Computed values

crystal & system & method & remark & conduction valley energy at K relative to the CB edge, undoped host [eV] & change on doping in the energy of the conduction valley at K relative to the band edge [eV] \\
\hline
2H-MoS2 (P63/mmc) with Te on 6.25% of the S sites (2.3×10²¹ cm⁻³) & bulk layered crystal, periodic array of neutral dopants, at the undoped r2SCAN+rVV10 lattice, no spin-orbit coupling & LAK on r2SCAN+rVV10 geometries & not checked against measurements & 0.039 & 0.147 \\